GGA-PBEsol predicts that randomly placed Cu atoms on Al sites in Al in Fm-3m (12.0 per 100 lattice sites) has a shortest Cu–Cu distance of 2.77 angstrom, a shortest Cu–Al distance of 2.60 angstrom and a shortest Al–Al distance of 2.65 angstrom.